DFT-r2SCAN run on CaRh4As3 (space group P4/mmm, no. 123) finished: reflectance (450 nm) = 49 %, reflectance (550 nm) = 56 %, reflectance (633 nm) = 56 %, reflectance (650 nm) = 55 %
DFT-r2SCAN run on Cs3B6H12S4Br (space group P63mc, no. 186) finished: mean Bader charge (Cs) = 0.87 e, mean Bader charge (B) = 1.80 e, mean Bader charge (H) = -0.64 e, mean Bader charge (S) = -1.24 e, mean Bader charge (Br) = -0.83 e
DFT-r2SCAN run on Mg4In5Al (space group P4/mmm, no. 123) finished: nearest neighbours (In–Al) = 3.07 Å, nearest neighbours (Mg–In) = 3.15 Å
DFT-r2SCAN run on Na2AcIrH8 (space group P-3m1) finished: electron mass (in the ab plane) = 0.81 m_e, electron mass (along c) = 0.40 m_e
DFT-r2SCAN run on ScTiGa6 (space group P4/mmm, no. 123) finished: formation energy = -0.42 eV per atom
DFT-r2SCAN run on SrFe3Si2 (space group P63/mmc) finished: width of hyperbolic range = 0.03 eV, mean interband ε2 from 800 to 2500 nm = 21
DFT-r2SCAN run on AgHg2PdF8 (space group P2/m, no. 10) finished: net magnetic moment = 0.00 μB per atom
DFT-r2SCAN run on Pd6BiSb (space group P4/mmm, no. 123) finished: formation energy = -0.28 eV per atom
DFT-r2SCAN run on NiPdCuSn (space group I-4m2, no. 119) finished: states at the Fermi level per eV per atom of its element (Ni 3d) = 0.62, states at the Fermi level per eV per atom of its element (Pd 4d) = 0.25, states at the Fermi level per eV per atom of its element (Cu 3d) = 0.093, states at the Fermi level per eV per atom of its element (Sn 5s) = 0.053, states at the Fermi level per eV per atom of its element (Sn 5p) = 0.43
DFT-r2SCAN run on CrPt5As (space group P4/mmm, no. 123) finished: net magnetic moment = 0.49 μB per atom
r2SCAN+rVV10 run on C17H15NO5 (space group P-1, no. 2) finished: mean Bader charge (C) = 0.18 e, mean Bader charge (H) = 0.08 e, mean Bader charge (O) = -0.91 e, mean Bader charge (N) = 0.36 e
DFT-r2SCAN run on LaMg2Ge (space group P4/mmm, no. 123) finished: absorption of a small sphere in water (400 to 700 nm) = 19 μm²/μm³, absorption of a small sphere in water (700 to 1350 nm) = 5.7 μm²/μm³
DFT-r2SCAN run on Ca2NpF8 (space group I4/mmm, no. 139) finished: formation energy = -4.11 eV per atom
DFT-r2SCAN run on Sr6Ag3Fe5O10Se4 (space group C222, no. 21) finished: spin polarisation of current = -83 %
DFT-r2SCAN run on La3SbN2 (space group Pmmn, no. 59) finished: distance to the next valence band = 0.02 eV
r2SCAN+U run on Ag2PbNpBr8 (space group P-1, no. 2) finished: calculated band gap = 0.94 eV
r2SCAN+rVV10 run on Cu2MnSnTe4 (space group I-42m) finished: quadrupole coupling size (Mn) = 2.65 MHz, highest NQR line (Mn) = 0.794 MHz, field gradient Vzz (Sn) = -0.47 ×10²¹ V/m², field gradient's asymmetry (Sn) = 0.35, field gradient Vzz (Te) = 41.3 ×10²¹ V/m², field gradient's asymmetry (Te) = 0.04
r2SCAN + SOC run on K2AgNpO6 (space group I4/mmm, no. 139) (remark: Its Ag is formally divalent, but has no moment here. Opposed spins weren't tried, and may lie lower and have a far wider gap, so this state and its values may be false) finished: valence spin splitting = 0.00 meV, valence spin splitting coefficient α = 0.00 eV Å, conduction spin splitting = 0.00 meV, conduction spin splitting coefficient α = 0.00 eV Å
r2SCAN+rVV10 run on W2TeSe3 (space group P3m1, no. 156) finished: calculated least direct gap with spin-orbit coupling = 0.92 eV
r2SCAN+rVV10 run on C19H14ClCuN3O (space group P-1, no. 2) finished: nearest neighbours (H–C) = 1.08 Å, nearest neighbours (C–O) = 1.27 Å, nearest neighbours (N–N) = 1.29 Å, nearest neighbours (N–C) = 1.34 Å, nearest neighbours (C–C) = 1.38 Å, nearest neighbours (N–Cu) = 1.95 Å
r2SCAN+rVV10 run on K3GeSe3 (space group C2/m, no. 12) finished: mean Bader charge (K) = 0.81 e, mean Bader charge (Ge) = 0.78 e, mean Bader charge (Se) = -1.06 e
DFT-r2SCAN run on GaCr4Se8 (space group F-43m, no. 216) finished: site moments (Ga) = 0.03 μB, site moments (Cr) = 2.85 μB
DFT-r2SCAN run on PtAg2 (space group P-3m1, no. 164) finished: bulk modulus = 154 GPa
DFT-r2SCAN run on Ba5Ge3 (space group P4/ncc) finished: colour CIELAB (L*) = 73, colour CIELAB (a*) = -1, colour CIELAB (b*) = 2, colour CIELAB (C*) = 2
r2SCAN+rVV10 run on Sn2Sb2Se5 (space group P-3m1) finished: elastic constant (C11) = 88.5 GPa, elastic constant (C12) = 26.8 GPa, elastic constant (C13) = 25.2 GPa, elastic constant (C33) = 47.4 GPa, elastic constant (C44) = 27.6 GPa, elastic constant (C14) = -12.6 GPa
DFT-r2SCAN run on Y2CTe (space group R-3m, no. 166) finished: band centre from the Fermi level (filled shells, Te 5p) = -3.06 eV
DFT-r2SCAN run on La4AsN2 (space group Cmcm, no. 63) finished: volume = 23.0 Å³ per atom
DFT-r2SCAN run on Ti6RhPd5 (space group Immm) finished: net magnetic moment = 0.00 μB per atom
DFT-r2SCAN run on Ag2CdGeS4 (space group Pna21, no. 33) finished: elastic constant (C11) = 81.3 GPa, elastic constant (C12) = 48.6 GPa, elastic constant (C13) = 47.1 GPa, elastic constant (C22) = 75.1 GPa, elastic constant (C23) = 42.6 GPa, elastic constant (C33) = 96.6 GPa
DFT-r2SCAN run on AuAsSe (space group P1) finished: interband ε2 (0.5 eV) = 17, interband ε2 (0.75 eV) = 11, interband ε2 (1 eV) = 6.8, interband ε2 (1.25 eV) = 8.1, interband ε2 (1.5 eV) = 10, interband ε2 (2 eV) = 8.1
r2SCAN+rVV10 run on IrIBr6 (space group C2/m, no. 12), Mössbauer hyperfine parameters of 193Ir finished: isomer shift against Ir metal (Ir) = -1.17 mm/s
r2SCAN + SOC run on RbReCl4 (space group Cmcm, no. 63) finished: valence spin splitting = 0.00 meV, valence spin splitting coefficient α = 0.00 eV Å, conduction spin splitting = 0.00 meV, conduction spin splitting coefficient α = 0.00 eV Å